Relaxed structures from a DFT study of the etch step (*O)3Si(OSi(CH3)3) + HF(g) + HF(g) → (*O)3SiF + HF(g) + Si(CH3)3(OH)(g) (HF replacing OSi(CH3)3, with a second HF as the proton's relay) on amorphous SiO2 with 2.1 OSiMe3 and 2.1 OH per nm²

They can include metastable forms, forms that only their symmetry keeps from distorting, and reference structures, such as a clean host or a free molecule. Many lattices were held, and may come from another functional. Learned potentials proposed many of the starting structures, and made any amorphous part.

A slab (6 C, 1 F, 27 H, 59 O and 31 Si atoms), relaxed in r2SCAN+rVV10 with the first 34 atoms held:
124
Lattice="12.0481 0 0 -0.1842 12.0409 0 0 0 30" pbc="T T F"
H 6.495 8.504 6
H 1.397 2.37 6.221
H 5.891 4.253 6.189
H 11.44 11.547 6.235
O 0.269 11.591 6.618
O 0.771 2.226 6.933
O 8.161 3.645 7.092
H 10.633 4.226 7.212
Si 6.606 3.958 7.436
Si 6.571 8.685 7.449
Si 0.771 0.764 7.654
O 7.192 10.182 7.744
H 2.94 4.14 7.884
Si 9.444 3.98 8.027
O 5.941 2.668 8.148
O 7.549 7.546 8.092
O 5.076 8.57 8.086
O 2.237 0.405 8.21
O 6.488 5.182 8.481
O 9.145 0.083 8.704
O 11.695 0.874 8.784
O 9.067 5.368 8.81
O 3.884 10.753 8.875
O 9.703 2.679 8.951
Si 7.654 6.183 8.968
Si 7.948 10.878 9.001
Si 3.326 0.06 9.346
Si 10.2 1.178 9.301
Si 4.285 9.267 9.312
O 8.806 9.659 9.647
O 2.968 8.441 9.835
O 6.863 11.426 10.101
O 5.329 9.28 10.562
O 2.308 11.819 10.685
Si 3.016 4.297 9.33
O 3.008 5.893 9.46
O 4.471 1.164 9.66
Si 5.364 2.515 9.668
O 4.387 3.751 9.99
O 1.81 3.593 10.157
O 7.317 6.435 10.53
Si 2.851 7.02 10.575
O 6.53 2.612 10.808
O 10.339 1.092 10.904
Si 9.203 9.471 11.212
O 1.409 6.793 11.286
O 11.732 3.273 11.544
O 10.686 10.011 11.481
O 4.139 7.025 11.576
Si 1.301 3.316 11.674
O 9.01 7.961 11.719
Si 7.106 11.478 11.702
O 9.038 3.173 11.768
Si 10.454 2.363 11.915
Si 4.966 8.398 11.912
Si 7.609 2.431 12.008
Si 7.665 7.078 11.967
Si 2.012 0.29 12.141
O 7.943 0.851 12.077
O 8.181 10.354 12.104
O 1.964 1.924 12.222
O 0.328 11.811 12.373
O 6.411 7.988 12.504
O 1.694 4.58 12.648
O 5.853 11.268 12.702
Si 1.173 6.127 12.754
Si 11.41 10.604 12.799
O 3.96 9.246 12.851
O 7.964 6.008 13.126
O 11.706 6.148 13.348
O 2.77 11.627 13.266
O 10.72 1.837 13.405
O 0.224 9.351 13.35
O 7.125 2.772 13.52
O 1.946 7.193 13.725
O 10.321 11.247 13.841
Si 3.364 10.274 13.953
Si 5.96 11.222 14.35
Si 1.15 8.481 14.362
H 7.99 10.279 14.376
Si 10.322 0.715 14.49
Si 8.287 6.253 14.718
Si 7.371 1.838 14.848
O 9.699 7.08 14.797
O 7.145 10.225 14.843
O 6.241 0.689 14.888
O 8.781 1.038 14.899
Si 11.221 6.597 14.852
O 2.267 9.518 14.887
O 4.573 10.661 14.938
H 4.217 2.94 15.099
H 6.984 8.033 15.214
H 4.812 4.603 15.254
O 7.113 7.101 15.437
O 0.111 7.815 15.415
O 8.595 4.879 15.465
O 11.281 0.827 15.758
C 4.469 3.728 15.816
H 7.957 4.205 15.757
F 11.442 5.375 15.819
O 7.146 2.768 16.146
H 3.544 4.01 16.331
H 10.755 9.955 16.761
Si 5.759 3.166 17.031
H 9.211 10.765 17.06
H 1.372 11.516 17.219
Si 11.282 0.309 17.339
H 4.873 0.869 17.291
C 10.252 10.691 17.397
H 6.628 5.413 17.595
H 1.51 1.172 17.715
C 1.02 0.201 17.838
H 9.311 1.644 17.983
C 5.217 1.657 17.967
H 10.797 2.563 18.23
C 6.297 4.535 18.158
C 10.346 1.571 18.333
H 10.235 10.288 18.414
H 6.03 1.252 18.576
H 4.39 1.903 18.64
H 7.121 4.212 18.801
H 5.471 4.849 18.804
H 0.948 11.938 18.882
H 10.323 1.318 19.397

A slab (6 C, 1 F, 27 H, 59 O and 31 Si atoms), relaxed in r2SCAN+rVV10 with the first 34 atoms held:
124
Lattice="12.0481 0 0 -0.1842 12.0409 0 0 0 30" pbc="T T F"
H 6.495 8.504 6
H 1.397 2.37 6.221
H 5.891 4.253 6.189
H 11.44 11.547 6.235
O 0.269 11.591 6.618
O 0.771 2.226 6.933
O 8.161 3.645 7.092
H 10.633 4.226 7.212
Si 6.606 3.958 7.436
Si 6.571 8.685 7.449
Si 0.771 0.764 7.654
O 7.192 10.182 7.744
H 2.94 4.14 7.884
Si 9.444 3.98 8.027
O 5.941 2.668 8.148
O 7.549 7.546 8.092
O 5.076 8.57 8.086
O 2.237 0.405 8.21
O 6.488 5.182 8.481
O 9.145 0.083 8.704
O 11.695 0.874 8.784
O 9.067 5.368 8.81
O 3.884 10.753 8.875
O 9.703 2.679 8.951
Si 7.654 6.183 8.968
Si 7.948 10.878 9.001
Si 3.326 0.06 9.346
Si 10.2 1.178 9.301
Si 4.285 9.267 9.312
O 8.806 9.659 9.647
O 2.968 8.441 9.835
O 6.863 11.426 10.101
O 5.329 9.28 10.562
O 2.308 11.819 10.685
Si 3.015 4.297 9.33
O 3.009 5.893 9.458
O 4.471 1.164 9.66
Si 5.364 2.515 9.667
O 4.387 3.75 9.99
O 1.81 3.593 10.158
O 7.32 6.435 10.531
Si 2.851 7.02 10.574
O 6.533 2.612 10.801
O 10.339 1.092 10.904
Si 9.203 9.473 11.213
O 1.409 6.79 11.283
O 11.734 3.271 11.547
O 10.682 10.018 11.489
O 4.139 7.024 11.575
Si 1.303 3.315 11.675
O 9.012 7.962 11.719
Si 7.104 11.48 11.702
O 9.039 3.174 11.768
Si 10.454 2.363 11.917
Si 4.966 8.397 11.911
Si 7.607 2.433 12.003
Si 7.667 7.079 11.968
Si 2.013 0.289 12.142
O 7.94 0.853 12.078
O 8.179 10.355 12.105
O 1.967 1.923 12.222
O 0.329 11.812 12.38
O 6.412 7.989 12.502
O 1.696 4.579 12.649
O 5.85 11.269 12.7
Si 1.174 6.126 12.752
Si 11.404 10.61 12.809
O 3.961 9.244 12.851
O 7.966 6.013 13.129
O 11.708 6.144 13.35
O 2.772 11.626 13.267
O 10.718 1.841 13.409
O 0.212 9.354 13.363
O 7.112 2.781 13.51
O 1.944 7.196 13.72
O 10.316 11.258 13.85
Si 3.365 10.272 13.952
Si 5.958 11.226 14.347
Si 1.148 8.481 14.364
H 7.993 10.295 14.367
Si 10.307 0.727 14.498
Si 8.283 6.267 14.722
Si 7.352 1.851 14.841
O 9.703 7.08 14.8
O 7.152 10.24 14.841
O 6.228 0.696 14.879
O 8.765 1.057 14.897
Si 11.223 6.592 14.854
O 2.269 9.516 14.885
O 4.576 10.658 14.938
H 4.139 2.767 15.077
H 4.71 4.445 15.088
H 7.001 8.068 15.206
O 7.115 7.133 15.428
O 0.118 7.805 15.419
O 8.571 4.896 15.481
C 4.387 3.615 15.724
O 11.249 0.844 15.778
H 7.924 4.226 15.763
F 11.438 5.368 15.819
O 7.106 2.786 16.132
H 3.463 3.926 16.225
H 10.917 9.967 16.824
Si 5.687 3.167 16.976
H 9.301 10.656 17.034
H 4.906 0.846 17.318
H 1.375 11.715 17.345
Si 11.231 0.347 17.367
C 10.327 10.671 17.42
H 6.381 5.496 17.455
H 1.378 1.376 17.791
C 0.953 0.376 17.925
H 9.15 1.546 17.937
C 5.192 1.678 17.968
C 6.143 4.608 18.048
H 10.561 2.568 18.22
C 10.177 1.549 18.317
H 10.294 10.287 18.444
H 6.005 1.341 18.617
H 4.334 1.913 18.605
H 7.013 4.375 18.67
H 5.315 4.866 18.715
H 1.05 0.108 18.981
H 10.141 1.299 19.382

A slab (6 C, 1 F, 27 H, 59 O and 31 Si atoms), relaxed in r2SCAN+rVV10 with the first 34 atoms held:
124
Lattice="12.0481 0 0 -0.1842 12.0409 0 0 0 30" pbc="T T F"
H 6.495 8.504 6
H 1.397 2.37 6.221
H 5.891 4.253 6.189
H 11.44 11.547 6.235
O 0.269 11.591 6.618
O 0.771 2.226 6.933
O 8.161 3.645 7.092
H 10.633 4.226 7.212
Si 6.606 3.958 7.436
Si 6.571 8.685 7.449
Si 0.771 0.764 7.654
O 7.192 10.182 7.744
H 2.94 4.14 7.884
Si 9.444 3.98 8.027
O 5.941 2.668 8.148
O 7.549 7.546 8.092
O 5.076 8.57 8.086
O 2.237 0.405 8.21
O 6.488 5.182 8.481
O 9.145 0.083 8.704
O 11.695 0.874 8.784
O 9.067 5.368 8.81
O 3.884 10.753 8.875
O 9.703 2.679 8.951
Si 7.654 6.183 8.968
Si 7.948 10.878 9.001
Si 3.326 0.06 9.346
Si 10.2 1.178 9.301
Si 4.285 9.267 9.312
O 8.806 9.659 9.647
O 2.968 8.441 9.835
O 6.863 11.426 10.101
O 5.329 9.28 10.562
O 2.308 11.819 10.685
Si 3.018 4.297 9.33
O 3.012 5.893 9.458
O 4.471 1.164 9.659
Si 5.364 2.514 9.667
O 4.389 3.751 9.99
O 1.813 3.594 10.157
O 7.319 6.433 10.531
Si 2.851 7.02 10.573
O 6.53 2.606 10.806
O 10.34 1.093 10.904
Si 9.202 9.471 11.213
O 1.407 6.789 11.279
O 11.733 3.276 11.539
O 10.68 10.018 11.492
O 4.137 7.025 11.577
Si 1.301 3.317 11.673
O 9.012 7.96 11.718
Si 7.104 11.479 11.702
O 9.035 3.176 11.759
Si 10.452 2.369 11.91
Si 4.966 8.397 11.912
Si 7.609 2.43 12.004
Si 7.666 7.077 11.968
Si 2.01 0.29 12.142
O 7.946 0.849 12.081
O 8.175 10.35 12.105
O 1.963 1.924 12.221
O 0.326 11.813 12.379
O 6.411 7.987 12.501
O 1.694 4.581 12.647
Si 1.171 6.128 12.749
O 5.848 11.272 12.699
Si 11.399 10.615 12.812
O 3.963 9.247 12.852
O 7.966 6.013 13.131
O 11.705 6.145 13.347
O 2.768 11.627 13.267
O 10.713 1.851 13.403
O 0.205 9.36 13.373
O 7.123 2.775 13.514
O 1.942 7.201 13.714
O 10.307 11.267 13.845
Si 3.365 10.274 13.953
H 7.984 10.268 14.344
Si 5.962 11.221 14.346
Si 1.146 8.482 14.364
Si 10.319 0.738 14.497
Si 8.28 6.27 14.724
O 9.703 7.076 14.803
O 7.149 10.222 14.829
O 6.254 0.685 14.885
O 8.787 1.08 14.928
Si 7.363 1.855 14.851
H 4.639 4.238 14.907
Si 11.223 6.588 14.853
O 2.269 9.515 14.886
O 4.575 10.665 14.938
H 4.109 2.551 15.026
H 7 8.078 15.195
O 7.115 7.146 15.423
O 0.12 7.8 15.42
O 8.556 4.899 15.49
C 4.325 3.455 15.605
O 11.301 0.852 15.745
H 7.901 4.239 15.777
F 11.439 5.359 15.812
O 7.078 2.795 16.131
H 3.386 3.783 16.064
H 11.09 9.937 16.742
Si 5.615 3.153 16.911
H 1.572 11.702 17.039
H 9.495 10.619 17.084
Si 11.437 0.312 17.311
H 6.193 5.538 17.259
H 4.987 0.81 17.386
C 10.547 10.631 17.391
H 1.61 1.348 17.55
C 1.206 0.342 17.696
C 5.954 4.683 17.899
C 5.183 1.703 17.985
H 9.415 1.497 18.073
H 10.848 2.504 18.29
C 10.466 1.483 18.379
H 10.593 10.23 18.408
H 5.077 4.952 18.495
H 4.285 1.911 18.575
H 6.791 4.533 18.588
H 1.408 0.043 18.728
H 5.995 1.476 18.684
H 10.504 1.197 19.435

A slab (6 C, 1 F, 27 H, 59 O and 31 Si atoms), relaxed in r2SCAN+rVV10 with the first 34 atoms held:
124
Lattice="12.0481 0 0 -0.1842 12.0409 0 0 0 30" pbc="T T F"
H 6.495 8.504 6
H 1.397 2.37 6.221
H 5.891 4.253 6.189
H 11.44 11.547 6.235
O 0.269 11.591 6.618
O 0.771 2.226 6.933
O 8.161 3.645 7.092
H 10.633 4.226 7.212
Si 6.606 3.958 7.436
Si 6.571 8.685 7.449
Si 0.771 0.764 7.654
O 7.192 10.182 7.744
H 2.94 4.14 7.884
Si 9.444 3.98 8.027
O 5.941 2.668 8.148
O 7.549 7.546 8.092
O 5.076 8.57 8.086
O 2.237 0.405 8.21
O 6.488 5.182 8.481
O 9.145 0.083 8.704
O 11.695 0.874 8.784
O 9.067 5.368 8.81
O 3.884 10.753 8.875
O 9.703 2.679 8.951
Si 7.654 6.183 8.968
Si 7.948 10.878 9.001
Si 3.326 0.06 9.346
Si 10.2 1.178 9.301
Si 4.285 9.267 9.312
O 8.806 9.659 9.647
O 2.968 8.441 9.835
O 6.863 11.426 10.101
O 5.329 9.28 10.562
O 2.308 11.819 10.685
Si 3.015 4.296 9.33
O 3.008 5.893 9.459
O 4.471 1.164 9.66
Si 5.364 2.516 9.667
O 4.387 3.75 9.99
O 1.809 3.593 10.157
O 7.319 6.436 10.53
Si 2.851 7.02 10.574
O 6.531 2.613 10.805
O 10.339 1.092 10.904
Si 9.203 9.473 11.213
O 1.409 6.791 11.285
O 11.734 3.27 11.546
O 10.683 10.016 11.487
O 4.139 7.024 11.575
Si 1.302 3.315 11.674
O 9.011 7.962 11.719
Si 7.104 11.48 11.702
O 9.038 3.173 11.769
Si 10.453 2.362 11.917
Si 4.966 8.397 11.912
Si 7.607 2.433 12.005
Si 7.666 7.079 11.967
Si 2.012 0.289 12.142
O 7.941 0.853 12.077
O 8.18 10.355 12.105
O 1.967 1.924 12.221
O 0.329 11.813 12.378
O 6.411 7.989 12.503
O 1.695 4.579 12.648
O 5.851 11.268 12.701
Si 1.173 6.126 12.753
Si 11.408 10.608 12.806
O 3.96 9.245 12.85
O 7.965 6.011 13.127
O 11.707 6.144 13.35
O 2.771 11.626 13.267
O 10.718 1.838 13.408
O 0.219 9.352 13.356
O 7.117 2.777 13.515
O 1.945 7.193 13.724
O 10.321 11.253 13.849
Si 3.364 10.272 13.952
Si 5.957 11.226 14.349
Si 1.149 8.48 14.362
H 7.99 10.288 14.37
Si 10.312 0.722 14.496
Si 8.285 6.259 14.719
Si 7.358 1.846 14.844
O 9.7 7.079 14.798
O 7.148 10.236 14.842
O 6.23 0.695 14.884
O 8.769 1.047 14.896
Si 11.221 6.594 14.853
O 2.268 9.515 14.885
O 4.574 10.659 14.938
H 4.18 2.825 15.102
H 4.714 4.512 15.207
H 6.989 8.047 15.21
O 7.113 7.115 15.433
O 0.114 7.81 15.416
O 8.583 4.886 15.472
O 11.257 0.842 15.774
C 4.41 3.64 15.796
H 7.94 4.215 15.76
F 11.438 5.372 15.821
O 7.124 2.779 16.139
H 3.481 3.901 16.315
H 10.886 9.968 16.808
Si 5.725 3.156 17.016
H 9.284 10.678 17.048
H 4.93 0.835 17.329
H 1.374 11.662 17.332
Si 11.244 0.343 17.361
C 10.316 10.677 17.417
H 6.501 5.452 17.523
H 1.415 1.332 17.757
C 0.97 0.343 17.907
H 9.187 1.577 17.942
C 5.236 1.652 17.988
C 6.216 4.571 18.107
H 10.617 2.572 18.225
C 10.214 1.559 18.321
H 10.295 10.287 18.439
H 6.059 1.295 18.614
H 4.393 1.881 18.649
H 7.062 4.3 18.747
H 5.385 4.861 18.758
H 1.07 0.087 18.966
H 10.176 1.307 19.385

A slab (6 C, 1 F, 27 H, 59 O and 31 Si atoms), relaxed in r2SCAN+rVV10 with the first 34 atoms held:
124
Lattice="12.0481 0 0 -0.1842 12.0409 0 0 0 30" pbc="T T F"
H 6.495 8.504 6
H 1.397 2.37 6.221
H 5.891 4.253 6.189
H 11.44 11.547 6.236
O 0.269 11.59 6.618
O 0.771 2.226 6.933
O 8.161 3.645 7.092
H 10.634 4.226 7.212
Si 6.606 3.958 7.436
Si 6.571 8.685 7.449
Si 0.771 0.764 7.654
O 7.192 10.182 7.744
H 2.94 4.14 7.884
Si 9.444 3.98 8.027
O 5.941 2.668 8.148
O 7.549 7.546 8.092
O 5.076 8.57 8.086
O 2.237 0.405 8.21
O 6.488 5.182 8.481
O 9.145 0.083 8.704
O 11.695 0.874 8.784
O 9.067 5.368 8.81
O 3.884 10.753 8.875
O 9.703 2.679 8.951
Si 7.654 6.183 8.968
Si 7.948 10.878 9
Si 3.326 0.06 9.346
Si 10.2 1.178 9.301
Si 4.285 9.267 9.312
O 8.806 9.659 9.647
O 2.968 8.441 9.835
O 6.863 11.426 10.101
O 5.329 9.28 10.562
O 2.308 11.819 10.685
Si 3.016 4.297 9.33
O 3.013 5.894 9.457
O 4.471 1.163 9.66
Si 5.364 2.515 9.668
O 4.386 3.749 9.99
O 1.809 3.598 10.157
O 7.319 6.435 10.531
Si 2.852 7.02 10.573
O 6.527 2.611 10.809
O 10.338 1.092 10.904
Si 9.202 9.472 11.213
O 1.409 6.788 11.281
O 11.732 3.272 11.544
O 10.682 10.017 11.488
O 4.138 7.024 11.577
Si 1.301 3.317 11.674
O 9.011 7.962 11.719
Si 7.104 11.479 11.702
O 9.036 3.174 11.763
Si 10.451 2.364 11.914
Si 4.966 8.397 11.912
Si 7.608 2.431 12.007
Si 7.666 7.078 11.968
Si 2.01 0.29 12.141
O 7.942 0.851 12.08
O 8.179 10.354 12.105
O 1.967 1.925 12.219
O 0.326 11.816 12.376
O 6.411 7.988 12.503
O 1.692 4.579 12.649
O 5.85 11.27 12.701
Si 1.171 6.127 12.75
Si 11.406 10.611 12.806
O 3.961 9.246 12.851
O 7.964 6.01 13.129
O 11.704 6.148 13.344
O 2.766 11.626 13.268
O 10.711 1.842 13.405
O 0.219 9.357 13.357
O 7.124 2.773 13.519
O 1.943 7.194 13.719
O 10.318 11.256 13.85
Si 3.363 10.273 13.952
Si 5.96 11.219 14.348
Si 1.148 8.48 14.36
H 7.989 10.274 14.37
Si 10.318 0.726 14.497
Si 8.279 6.265 14.722
Si 11.219 6.594 14.849
O 9.698 7.078 14.799
O 7.143 10.218 14.837
O 6.247 0.684 14.886
O 8.782 1.056 14.918
Si 7.365 1.845 14.851
O 2.268 9.514 14.886
O 4.572 10.664 14.938
H 4.606 4.209 15.035
H 4.1 2.516 15.171
H 6.987 8.063 15.193
O 7.111 7.132 15.426
O 0.112 7.809 15.413
O 8.565 4.894 15.483
C 4.329 3.421 15.743
O 11.288 0.845 15.754
H 7.915 4.231 15.773
F 11.437 5.368 15.812
O 7.104 2.78 16.14
H 3.408 3.738 16.242
H 11.187 10.007 16.896
Si 5.678 3.124 16.989
H 1.59 11.891 17.15
H 9.568 10.622 17.247
H 6.247 5.513 17.319
Si 11.425 0.409 17.351
H 5.111 0.768 17.482
H 1.545 1.561 17.534
C 10.624 10.702 17.528
C 1.186 0.55 17.751
C 6.062 4.65 17.966
H 9.336 1.519 18.053
C 5.299 1.667 18.076
H 10.707 2.625 18.17
C 10.39 1.592 18.342
H 6.947 4.504 18.593
H 5.226 4.904 18.625
H 10.713 10.351 18.56
H 4.406 1.859 18.677
H 1.391 0.339 18.804
H 6.124 1.457 18.764
H 10.459 1.39 19.415

A slab (6 C, 1 F, 27 H, 59 O and 31 Si atoms), relaxed in r2SCAN+rVV10 with the first 34 atoms held:
124
Lattice="12.0481 0 0 -0.1842 12.0409 0 0 0 30" pbc="T T F"
H 6.495 8.504 6
H 1.397 2.37 6.221
H 5.891 4.253 6.189
H 11.44 11.547 6.235
O 0.269 11.591 6.618
O 0.771 2.226 6.933
O 8.161 3.645 7.092
H 10.633 4.226 7.212
Si 6.606 3.958 7.436
Si 6.571 8.685 7.449
Si 0.771 0.764 7.654
O 7.192 10.182 7.744
H 2.94 4.14 7.884
Si 9.444 3.98 8.027
O 5.941 2.668 8.148
O 7.549 7.546 8.092
O 5.076 8.57 8.086
O 2.237 0.405 8.21
O 6.488 5.182 8.481
O 9.145 0.083 8.704
O 11.695 0.874 8.784
O 9.067 5.368 8.81
O 3.884 10.753 8.875
O 9.703 2.679 8.951
Si 7.654 6.183 8.968
Si 7.948 10.878 9.001
Si 3.326 0.06 9.346
Si 10.2 1.178 9.301
Si 4.285 9.267 9.312
O 8.806 9.659 9.647
O 2.968 8.441 9.835
O 6.863 11.426 10.101
O 5.329 9.28 10.562
O 2.308 11.819 10.685
Si 3.015 4.297 9.33
O 3.009 5.893 9.459
O 4.471 1.164 9.66
Si 5.363 2.515 9.667
O 4.386 3.75 9.99
O 1.809 3.595 10.157
O 7.318 6.436 10.53
Si 2.851 7.02 10.574
O 6.528 2.612 10.808
O 10.339 1.093 10.904
Si 9.202 9.473 11.213
O 1.409 6.791 11.285
O 11.732 3.274 11.543
O 10.681 10.018 11.49
O 4.138 7.025 11.577
Si 1.301 3.317 11.674
O 9.01 7.963 11.72
Si 7.104 11.48 11.702
O 9.036 3.176 11.761
Si 10.451 2.366 11.912
Si 4.966 8.397 11.912
Si 7.608 2.432 12.006
Si 7.666 7.078 11.968
Si 2.011 0.29 12.141
O 7.942 0.852 12.078
O 8.178 10.355 12.105
O 1.965 1.925 12.221
O 0.328 11.814 12.378
O 6.41 7.986 12.505
O 1.696 4.58 12.648
O 5.849 11.271 12.701
Si 1.175 6.127 12.754
Si 11.407 10.61 12.809
O 3.96 9.246 12.851
O 7.966 6.009 13.126
O 2.77 11.628 13.266
O 10.711 1.844 13.403
O 11.708 6.144 13.35
O 0.217 9.353 13.358
O 7.125 2.775 13.517
O 1.946 7.195 13.723
O 10.323 11.257 13.855
Si 3.364 10.275 13.952
Si 5.959 11.224 14.348
Si 1.149 8.481 14.363
H 7.988 10.282 14.367
Si 10.319 0.729 14.497
Si 8.289 6.25 14.719
Si 7.366 1.846 14.848
O 9.702 7.073 14.801
O 7.145 10.229 14.839
O 6.24 0.692 14.883
O 8.78 1.051 14.91
Si 11.224 6.592 14.855
O 2.268 9.518 14.886
O 4.573 10.664 14.938
H 4.189 2.87 15.028
H 4.799 4.532 15.106
H 6.98 8.028 15.208
O 7.115 7.099 15.437
O 0.116 7.809 15.417
O 8.591 4.874 15.466
C 4.437 3.691 15.708
O 11.287 0.861 15.754
H 7.945 4.211 15.766
F 11.445 5.37 15.822
O 7.119 2.778 16.141
H 3.508 4.011 16.191
H 11.205 10.03 16.905
Si 5.7 3.182 16.975
H 9.569 10.631 17.196
H 1.579 11.983 17.188
H 4.859 0.873 17.276
Si 11.397 0.434 17.356
H 6.497 5.465 17.499
C 10.614 10.719 17.516
H 1.484 1.633 17.626
C 1.144 0.608 17.799
C 5.157 1.691 17.938
H 9.276 1.517 18.005
C 6.183 4.59 18.077
H 10.627 2.64 18.171
C 10.32 1.601 18.324
H 5.956 1.326 18.591
H 4.298 1.935 18.571
H 10.667 10.369 18.552
H 7.006 4.306 18.74
H 5.338 4.894 18.703
H 1.33 0.363 18.849
H 10.359 1.39 19.398

A free molecule (3 C, 10 H, 1 O and 1 Si atoms), relaxed in r2SCAN+rVV10:
15
pbc="F F F"
O -1.758 0.205 -0.827
Si -0.26 0.061 -0.13
C -0.423 -0.562 1.621
H -1.068 0.094 2.212
H -0.855 -1.568 1.651
H 0.548 -0.613 2.121
C 0.802 -1.12 -1.111
H 0.343 -2.112 -1.173
H 0.954 -0.761 -2.133
H 1.786 -1.246 -0.65
C 0.447 1.779 -0.168
H -0.155 2.463 0.437
H 1.469 1.796 0.222
H 0.469 2.169 -1.189
H -2.298 -0.585 -0.883

A slab (9 C, 2 F, 38 H, 60 O and 32 Si atoms), relaxed in r2SCAN+rVV10 with the first 34 atoms held:
141
Lattice="12.0481 0 0 -0.1842 12.0409 0 0 0 30" pbc="T T F"
H 6.495 8.504 6
H 1.397 2.37 6.221
H 5.891 4.253 6.189
H 11.44 11.547 6.235
O 0.269 11.591 6.618
O 0.771 2.226 6.933
O 8.161 3.645 7.092
H 10.633 4.226 7.212
Si 6.606 3.958 7.436
Si 6.571 8.685 7.449
Si 0.771 0.764 7.654
O 7.192 10.182 7.744
H 2.94 4.14 7.884
Si 9.444 3.98 8.027
O 5.941 2.668 8.148
O 7.549 7.546 8.092
O 5.076 8.57 8.086
O 2.237 0.405 8.21
O 6.488 5.182 8.481
O 9.145 0.083 8.704
O 11.695 0.874 8.784
O 9.067 5.368 8.81
O 3.884 10.753 8.875
O 9.703 2.679 8.951
Si 7.654 6.183 8.968
Si 7.948 10.878 9.001
Si 3.326 0.06 9.346
Si 10.2 1.178 9.301
Si 4.285 9.267 9.312
O 8.806 9.659 9.647
O 2.968 8.441 9.835
O 6.863 11.426 10.101
O 5.329 9.28 10.562
O 2.308 11.819 10.685
Si 3.014 4.296 9.33
O 3.016 5.893 9.45
O 4.474 1.162 9.661
Si 5.365 2.515 9.667
O 4.385 3.748 9.991
O 1.808 3.595 10.159
O 7.323 6.421 10.538
Si 2.849 7.016 10.569
O 6.539 2.62 10.798
O 10.338 1.089 10.907
Si 9.203 9.473 11.212
O 1.406 6.781 11.269
O 10.689 10.005 11.478
O 11.74 3.255 11.561
O 4.139 7.02 11.569
Si 1.308 3.315 11.679
O 9.004 7.962 11.72
Si 7.105 11.482 11.699
O 9.051 3.169 11.78
Si 10.462 2.348 11.935
Si 4.958 8.396 11.905
Si 7.612 2.438 12.001
Si 7.657 7.085 11.967
Si 2.012 0.289 12.142
O 7.935 0.857 12.078
O 8.181 10.359 12.1
O 1.977 1.923 12.222
O 0.324 11.819 12.373
O 6.405 7.999 12.497
O 1.697 4.58 12.647
Si 1.164 6.127 12.744
O 5.844 11.278 12.691
O 3.956 9.248 12.838
Si 11.409 10.606 12.796
O 7.931 6.049 13.172
O 11.701 6.165 13.33
O 2.765 11.622 13.269
O 10.723 1.83 13.436
O 0.229 9.366 13.359
O 7.121 2.801 13.507
O 1.953 7.193 13.701
O 10.299 11.249 13.819
Si 3.363 10.267 13.947
Si 5.944 11.254 14.336
Si 1.152 8.47 14.355
Si 10.29 0.699 14.505
H 8.035 10.439 14.453
Si 8.279 6.411 14.73
Si 7.345 1.863 14.835
O 9.734 7.117 14.775
O 7.157 10.279 14.828
O 6.205 0.724 14.862
O 8.74 1.034 14.868
Si 11.244 6.558 14.873
O 2.283 9.496 14.878
O 4.581 10.652 14.927
H 7.13 8.402 15.007
H 4.362 4.021 15.337
O 7.182 7.483 15.336
O 0.13 7.803 15.41
H 7.813 4.333 15.715
O 8.323 5.161 15.707
O 11.177 0.753 15.831
O 11.433 5.289 15.807
H 5.406 5.332 15.918
O 7.145 2.811 16.118
H 10.458 9.691 16.073
C 4.822 4.46 16.229
H 0.596 2.593 16.514
H 1.92 3.765 16.51
H 1.311 10.92 16.572
H 4.323 1.323 16.717
H 6.99 7.514 16.825
H 9.065 10.524 16.788
H 4.016 4.828 16.873
C 10.125 10.282 16.93
C 1.051 3.414 17.075
Si 5.864 3.227 17.152
Si 11.132 11.822 17.194
Si 11.877 4.793 17.337
C 0.891 11.47 17.417
H 1.64 0.36 17.526
C 4.896 1.697 17.569
H 9.836 3.431 17.635
H 1.496 6.597 17.701
F 6.934 7.543 17.802
H 10.182 9.627 17.805
H 5.545 0.887 17.917
H 1.414 3.014 18.028
C 10.338 4.225 18.196
C 0.617 6.22 18.231
H 9.65 5.068 18.288
H -0.091 7.046 18.346
H 8.448 7.484 18.278
H 1.06 10.868 18.315
H 4.19 1.924 18.375
H 7.213 4.884 18.378
H 9.614 1.034 18.493
F 9.375 7.416 18.465
C 6.655 3.983 18.643
C 10.65 0.72 18.65
H 11.242 1.614 18.859
H 7.345 3.289 19.131
H 10.55 3.852 19.203
H 0.936 5.913 19.233
H 5.891 4.269 19.374
H 10.674 0.085 19.541
